Calculated properties

hydroxylated monoclinic HfO2(-111), with 2.3 terminal OH and 2.3 bridging OH per nm², C atom (in C12H30HfN3; bonded to 2 H, N, C and Hf) of the adsorbed product of the step O-H* + Hf(NEt2)4 → O-Hf(NEt2)3* + HNEt2, coverage 0.76 per nm² by PBEsol ΔSCF on r2SCAN+rVV10 geometries (remark: not checked against measurements; the product may have lower forms) → core-level C 1s binding-energy shift (relative to C bonded to 2 H, N and C in gaseous Hf(NEt2)4) 0.04 eV
bare RuAl(110) surface, C atom (bonded to H, 2 C and Hf) of intact adsorbed HfCp(NMe2)3, coverage 1.00 × 10¹⁴ cm⁻² by r2SCAN ΔSCF on r2SCAN+rVV10 geometries (remark: not checked against measurements; partly dissociated, with a bond stretched by over 18%; at best metastable, as a reacted form is lower) → core-level C 1s binding-energy shift (relative to C bonded to H, 2 C and Hf in gaseous HfCp(NMe2)3, after adding the adsorbate-free surface's work function) -1.68 eV, initial-state part of the C 1s shift (relative to C bonded to H, 2 C and Hf in gaseous HfCp(NMe2)3, after adding the adsorbate-free surface's work function) 0.63 eV, final-state (screening) part of the C 1s shift (relative to C bonded to H, 2 C and Hf in gaseous HfCp(NMe2)3, after adding the adsorbate-free surface's work function) -2.31 eV
bare (100)-oriented silicon surface with asymmetric dimers in a primitive (2×2) pattern, C atom (bonded to 3 H and N; C-N 1.46 Å) of intact adsorbed HfCp(NMe2)3, coverage 0.85 × 10¹⁴ cm⁻² by PBEsol ΔSCF on r2SCAN+rVV10 geometries (remark: not checked against measurements; partly dissociated, with a bond stretched by over 18%) → ΔEB(C 1s) relative to C bound to one N and 3 H in gaseous (C5H5)Hf[N(CH3)2]3 -0.21 eV
adsorbate-free Mo (110) facet, C atom (in CH3; bonded to 3 H, and to 3 Mo of the surface; one of 3 alike) of the adsorbed product of the step AlMe* → Al* + Me* (earlier: AlMe3 monomer dissociates at its bond to Me, then the fragment gives Me to the face), coverage 0.89 × 10¹⁴ cm⁻² by PBEsol ΔSCF on r2SCAN+rVV10 geometries (remark: not checked against measurements; the product may have lower forms) → ΔEB(C 1s) relative to C bound to 3 H and Al in gaseous Me3Al, after adding the work function Φ of the adsorbate-free surface -0.45 eV
α-cristobalite SiO2(101) with 4.9 single silanols per nm², C atom (in C10H26HfN3; bonded to 2 H, N and C; one of 5 alike) of the adsorbed product of the step O-Hf(NEt2)3* → O-Hf(NHEt)(NEt2)2* + CH2=CH2 (earlier: Hf(NEt2)4 binds at O-H and loses NEt2 as HNEt2), coverage 0.61 per nm² by PBEsol ΔSCF on r2SCAN+rVV10 geometries (remark: not checked against measurements; the product may have lower forms) → core-level C 1s binding-energy shift (relative to C bonded to 2 H, N and C in gaseous Hf(NEt2)4) 0.13 eV
adsorbate-free Ru (0001) facet, C atom (in C2H5S; bonded to 3 H and C) of the adsorbed product of the step EtSH → SEt* + H* (EtSH dissociates at a bond to H), coverage 0.99 × 10¹⁴ cm⁻² by r2SCAN ΔSCF on r2SCAN+rVV10 geometries (remark: not checked against measurements; the product may have lower forms) → core-level C 1s binding-energy shift (relative to C bonded to 3 H and C in gaseous EtSH, after adding the adsorbate-free surface's work function) -0.86 eV, initial-state part of the C 1s shift (relative to C bonded to 3 H and C in gaseous EtSH, after adding the adsorbate-free surface's work function) 1.10 eV, final-state (screening) part of the C 1s shift (relative to C bonded to 3 H and C in gaseous EtSH, after adding the adsorbate-free surface's work function) -1.96 eV
SiO2/4H-SiC (polar faces, model 4), C atom (bonded to 3 Si at 1.79 to 1.80 Å; 2.0 Å from the defect's centre; 5.9 Å into the 4H-SiC from the interface at the C face (000-1) of 4H-SiC) at a Si vacancy (charge -2; spin moment 2 μB; 3.9 Å into the 4H-SiC from the interface at the C face (000-1) of 4H-SiC) in a stack by HSE06 ΔSCF (remark: atoms' shifts narrowly missed their lab check; one small model of the interface; the mean of any spin-split line) → ΔBE(C 1s) vs. the interior average of defect-free 4H-SiC -2.53 eV
bare NiSi (010) substrate (Pnma axes, b < a, c), C atom (in C4H10AlO; bonded to H, O and 2 C) of reacted AlMe2(OiPr) (split into C4H10AlO (on Ni and Si) and CH3 (on Si)), coverage 0.44 × 10¹⁴ cm⁻² by r2SCAN ΔSCF on r2SCAN+rVV10 geometries (remark: not checked against measurements; the thin slab distorts; the surface is metastable, as it has a lower form; other products may be lower) → core-level C 1s binding-energy shift (relative to C bonded to H, O and 2 C in gaseous AlMe2(OiPr), after adding the adsorbate-free surface's work function) -0.34 eV, initial-state part of the C 1s shift (relative to C bonded to H, O and 2 C in gaseous AlMe2(OiPr), after adding the adsorbate-free surface's work function) 1.70 eV, final-state (screening) part of the C 1s shift (relative to C bonded to H, O and 2 C in gaseous AlMe2(OiPr), after adding the adsorbate-free surface's work function) -2.04 eV
hydroxyl-covered monoclinic ZrO2(-111) with a bridging OH density of 4.5 × 10¹⁴ cm⁻², C atom (in C2H5S; bonded to 3 H and C) of reacted EtSH (split into C2H5S (on Zr) and H (on O)), coverage 0.75 × 10¹⁴ cm⁻² by r2SCAN ΔSCF on r2SCAN+rVV10 geometries (remark: not checked against measurements; other products may be lower) → Eb(C 1s) − Eb(1s of C bonded to 3 H and C in gaseous EtSH) -1.60 eV, initial-state part of the C 1s shift (relative to C bonded to 3 H and C in gaseous EtSH) -0.26 eV, final-state (screening) part of the C 1s shift (relative to C bonded to 3 H and C in gaseous EtSH) -1.34 eV
bare Ir(111), C atom (in C9H17N2Zr; bonded to 3 H and N; one of 4 alike) of reacted ZrCp(NMe2)3 (split into C9H17N2Zr (on Ir) and C2H6N (on Ir)), coverage 0.98 per nm² by r2SCAN ΔSCF on r2SCAN+rVV10 geometries (remark: not checked against measurements; other products may be lower) → C 1s binding energy plus the adsorbate-free surface's work function, minus the 1s binding energy of C bonded to 3 H and N in gas-phase ZrCp(NMe2)3 -0.12 eV, initial-state part of the C 1s shift (relative to C bonded to 3 H and N in gaseous ZrCp(NMe2)3, after adding the adsorbate-free surface's work function) 2.23 eV, final-state (screening) part of the C 1s shift (relative to C bonded to 3 H and N in gaseous ZrCp(NMe2)3, after adding the adsorbate-free surface's work function) -2.35 eV
hydroxylated α-Al2O3(0001) surface with 15.3 bridging OH groups per nm², C atom (in C5H5Mg; bonded to H, 2 C and Mg; one of 5 alike) of the adsorbed product of the step O-H* + MgCp2 → O-Mg(C5H5)* + CpH, coverage 0.73 × 10¹⁴ cm⁻² by r2SCAN ΔSCF on r2SCAN+rVV10 geometries (remark: not checked against measurements; the product may have lower forms) → C 1s binding energy shift relative to C bonded to H, 2 C and Mg in gas-phase MgCp2 -1.81 eV, initial-state part of the C 1s shift (relative to C bonded to H, 2 C and Mg in gaseous MgCp2) -1.05 eV, final-state (screening) part of the C 1s shift (relative to C bonded to H, 2 C and Mg in gaseous MgCp2) -0.76 eV
bare Rh(111), C atom (bonded to 3 H and C; one of 2 alike) of intact adsorbed AlMe2(OiPr), coverage 1.01 per nm² by PBEsol ΔSCF on r2SCAN+rVV10 geometries (remark: not checked against measurements; partly dissociated, with a bond stretched by over 18%; at best metastable, as a reacted form is lower) → core-level C 1s binding-energy shift (relative to C bonded to 3 H and C in gaseous AlMe2(OiPr), after adding the adsorbate-free surface's work function) -0.83 eV